The etch step (*O)2SiF2 + H2S(g) → (*O)SiF2(SH) + *OH (H2S breaking the Si-O back bond; once the site has reacted with 1 HF) on amorphous SiO2 with a surface OH density of 4.1 nm⁻² (Si site with initial bond lengths Si-F 1.57, 1.58 Å and Si-O 1.60, 1.61 Å, breaking the 1.61 Å bond, 1.45 nm² cell) was studied in HSE06-D3(BJ)//r2SCAN+rVV10 (remark: r2SCAN+rVV10 missed its lab check on barriers; one patch of a glass that a learned potential made; one site of one small amorphous model; the surface is metastable, as it has a lower form), where its ΔE‡ relative to the adsorbed reactants equals 1.74 eV, its saddle-point energy relative to the separated-reactant asymptote equals 1.30 eV and its ΔE‡_rev equals 1.05 eV.
Within optB88-vdW//r2SCAN+rVV10, the reaction O-H* + HfCpCl3 → O-Hf(C5H5)Cl2* + HCl (HfCpCl3 = trichloro(cyclopentadienyl)hafnium) on amorphous TiO2 with 4.1 OH/nm² (1.46 nm² supercell) (remark: r2SCAN+rVV10 missed its lab check on barriers; one patch of a glass that a learned potential made) is found to have a transition-state energy relative to the adsorbed state of 0.57 eV and a ΔE‡ relative to the separated reactants of -1.13 eV.
Within r2SCAN+rVV10, the reaction SnH4(g) → SnH3* + H* (dissociative adsorption; SnH3 goes to the Ge atom and H to the Si atom) at the two atoms of one dimer (bare Si and bare Ge) on 2×1-reconstructed Si(001), otherwise H-terminated (2.36 nm² surface cell) (remark: this method missed its lab check on barriers) is found to have a forward reaction barrier from the adsorbed state of 0.05 eV, a ΔE_TS with reactants at infinite separation as reference of -0.60 eV, a backward reaction barrier of 1.91 eV and an overall reaction barrier, maximum energy rise from any state to a subsequent state of 0.05 eV.
The reaction SiMe2Cl2 → SiC2H6* + Cl* + Cl* (SiMe2Cl2 = dichlorodimethylsilane) on W(110) (clean surface) (1.13 nm² supercell) was studied in RPBE//r2SCAN+rVV10 (remark: r2SCAN+rVV10 missed its lab check on barriers), where its transition-state energy relative to the adsorbed state equals 0.56 eV and its ΔE‡ relative to the separated reactants equals 0.96 eV.
The reaction SiH4(g) → SiH3* + H* (dissociative adsorption; SiH3 goes to the As atom and H to the Ga atom) at two bonded surface atoms (bare Ga and bare As) on clean GaAs(110) (1.35 nm² cell) was studied in HSE06-D3(BJ)//r2SCAN+rVV10 (remark: r2SCAN+rVV10 missed its lab check on barriers; a lower path may exist), where its forward reaction barrier from the adsorbed state equals 1.21 eV, its ΔE_TS with reactants at infinite separation as reference equals 0.74 eV, its backward reaction barrier equals 1.58 eV and its overall reaction barrier, maximum energy rise from any state to a subsequent state equals 1.21 eV.
The reaction SiMe2Cl2 → C2H5Cl2Si* + H* (by C-H scission; SiMe2Cl2 = dichlorodimethylsilane) on Ru(0001) (clean surface) (1.01 nm² supercell) was studied in rev-vdW-DF2//r2SCAN+rVV10 (remark: r2SCAN+rVV10 missed its lab check on barriers), where its transition-state energy relative to the adsorbed state equals 0.51 eV and its ΔE‡ relative to the separated reactants equals -0.17 eV.
The etch step NF3(g) → F (on 1 Ge) + NF2 (on 1 Ge) (NF3 breaking its N-F bond) on clean Ge(100) p(2×2) with asymmetric dimers (1.28 nm² surface cell) was studied in HSE06-D3(BJ)//r2SCAN+rVV10 (remark: not checked against measurements), where its intrinsic barrier from the adsorbed state equals 0.38 eV, its saddle-point energy relative to the separated reactants equals 0.18 eV, its backward reaction barrier equals 3.22 eV and its overall activation energy, taken as the largest climb from any state to a later one equals 0.38 eV.
The reaction SiH3CH3(g) → SiH2CH3* + H* (dissociative adsorption) at two neighbouring rebonded atoms at a step's foot (bare Si and bare Si) on otherwise H-saturated Si(001)(2×1) containing rebonded SB steps (4.73 nm² surface cell) was studied in HSE06-D3(BJ)//r2SCAN+rVV10 (remark: r2SCAN+rVV10 missed its lab check on barriers; the saddle may be that of another motion), where its forward reaction barrier from the adsorbed state equals 0.12 eV, its ΔE_TS with reactants at infinite separation as reference equals -0.34 eV, its backward reaction barrier equals 2.35 eV and its overall reaction barrier, maximum energy rise from any state to a subsequent state equals 0.12 eV.
The reaction Zr-O + H2O → Zr-OH + H-O of one molecule with one Zr-O bond in amorphous ZrO2 (at one 2.05 Å bond picked as typical, with the attacked Zr bonded to 6 O, and the leaving O to 3 Zr at angles of 99° and 125° to the bond) was studied in r2SCAN on r2SCAN+rVV10 geometries (remark: barely checked against measurements; a learned potential made the glass; other bonds change too; probably about 0.2 eV too low, to judge by coupled cluster on molecules; the search is unsure in glasses with a metal; includes the molecule's move from another atom, where it may react more easily; the attacked bond doesn't fully break), where its activation barrier ΔE‡ referenced to the molecule's most stable precursor state at the bond equals 0.89 eV.
Within HSE06-D3(BJ)//r2SCAN+rVV10, the reaction C4H11N* → C4H8 + H2N* + H* at a full inhibitor layer of butylamine (bound by BuNH2 → C4H11N*; 1.7 per nm²) on amorphous Si3N4 film surface with NH2 and NH site densities of 4.3 and 4.3 nm⁻², respectively (1.16 nm² supercell) (remark: r2SCAN+rVV10 missed its lab check on layers' densities and losses; its edge-sharing tetrahedra may be unusually reactive; one patch of a glass that a learned potential made; other bonds change too; the initial surface has a lower form; the slab has a lower form) is found to have a reaction barrier of 1.28 eV, a reaction energy before product desorption of -0.51 eV and a ΔE_r (gaseous product desorbed) of 0.03 eV.
Within r2SCAN+rVV10, the reaction Si-O + HF → Si-F + H-O of one molecule with one Si-O bond in amorphous phase of MgSiO3 (mean of representative bonds, n = 3) (remark: barely checked against measurements; a learned potential made the glass; probably about 0.2 eV too low, to judge by coupled cluster on molecules; the search is unsure in glasses with a metal; many such bonds gave no path; at some sites the attacked bond doesn't fully break; at some sites a higher saddle may lie on the way; at some sites it includes the molecule's move from another atom, where it may react more easily) is found to have an activation barrier ΔE‡ referenced to the molecule's most stable precursor state at the bond of 1.40 eV.
The reaction SiH2(g) + H* → SiH3* (insertion in a surface bond) at a surface Si atom on H-terminated 4H-SiC(11-20) (1.07 nm² surface cell) was studied in r2SCAN+rVV10 (remark: not checked against measurements), where its forward reaction barrier from the adsorbed state equals 0.05 eV and its backward reaction barrier equals 1.62 eV.
Within rev-vdW-DF2//r2SCAN+rVV10, the reaction AlMe2(OiPr) → AlMe2* + OiPr* (AlMe2(OiPr) = isopropoxodimethylaluminium) on bare Mo(110) (1.12 nm² cell) (remark: r2SCAN+rVV10 missed its lab check on barriers; a lower path may exist; other bonds change too) is found to have a transition-state energy relative to the adsorbed state of 0.54 eV, a ΔE‡ relative to the separated reactants of -1.97 eV and a maximum activation energy from any minimum along the reaction path of 0.61 eV.
The reaction Hthd → thd* + H* (by O-H scission; Hthd = 2,2,6,6-tetramethyl-3,5-heptanedione (enol)) on amorphous HfO2 with 6.7 OH/nm² (2.39 nm² supercell) was studied in rev-vdW-DF2//r2SCAN+rVV10 (remark: r2SCAN+rVV10 missed its lab check on barriers; a lower path may exist; an unconfirmed saddle; one patch of a glass that a learned potential made; other bonds change too), where its transition-state energy relative to the adsorbed state equals 0.00 eV and its ΔE‡ relative to the separated reactants equals -1.34 eV.
The reaction Mo(PhEt)2 → C16H19Mo* + H* (by C-H scission, on the surface's metal atoms; Mo(PhEt)2 = bis(ethylbenzene)molybdenum) at a full inhibitor layer of bis(dimethylamino)dimethylsilane (bound by SiMe2(NMe2)2 → SiC4H12N* + C2H6N*; 1.1 per nm²) on bare TiN(100) surface (1.78 nm² supercell) was studied in rev-vdW-DF2//r2SCAN+rVV10 (remark: not checked against measurements), where its transition-state energy relative to the adsorbed state equals 1.95 eV.
Within r2SCAN+rVV10, the reaction H* + H* → H2(g) (recombinative desorption) at neighbouring atoms of two dimers in one row (Ge-H and Ge-H) on otherwise clean Ge(001)-2×1, with one B atom as the first atom's partner in its dimer (2.56 nm² cell) (remark: this method missed its lab check on barriers) is found to have an activation energy E_a of 1.59 eV and a reverse activation energy from the adsorbed products of 0.53 eV.
The ligand transfer F* + Hacac → acac* + HF, which hands acac to a top Zn atom (originally bonded to 4 F and 1 O) on fluorine-passivated wurtzite ZnO(10-10) with 11.9 fluorine atoms per nm² (1.34 nm² surface cell) was studied in RPBE//r2SCAN+rVV10 (remark: r2SCAN+rVV10 missed its lab check on barriers; a higher saddle may lie on the way; the surface is metastable, as it has a lower form), where its intrinsic barrier from the adsorbed state equals 0.80 eV, its saddle-point energy relative to the separated reactants equals 1.08 eV, its reverse activation energy from the adsorbed products equals 0.00 eV and its overall activation energy with desorption included, taken as the largest climb from any state to a later one equals 1.08 eV.
Within optB88-vdW//r2SCAN+rVV10, the reaction aniline → NHPh* + H* (by N-H scission) on amorphous WO3 with 4.1 OH per nm² (a model of tungsten's native oxide) (1.46 nm² cell) (remark: r2SCAN+rVV10 missed its lab check on barriers; one patch of a glass that a learned potential made) is found to have a transition-state energy relative to the adsorbed state of 1.67 eV and a ΔE‡ relative to the separated reactants of 0.49 eV.
The reaction O-H* + MoOF4 → O-MoF4(OH)* on wz-CoO(0001) with 5.7 bridging OH nm⁻², as a model of the native oxide on cobalt (1.40 nm² supercell) was studied in r2SCAN+rVV10 (remark: this method missed its lab check on barriers; a higher saddle may lie on the way; includes a rearrangement of the surface; other bonds change too), where its transition-state energy relative to the adsorbed state equals 0.87 eV.
The reaction Si-OH + NH3 → Si-NH2 + H2O of one molecule with one Si-OH bond in SiO2 glass with six Si atoms per OH group (represented by Si36O75H6) (at the bond with the lowest TS energy found) was studied in rev-vdW-DF2 on r2SCAN+rVV10 geometries (remark: barely checked against measurements; the glass is a bond-switching model; probably about 0.2 eV too low, to judge by coupled cluster on molecules), where its activation barrier ΔE‡ referenced to the molecule's most stable precursor state at the bond equals 1.09 eV.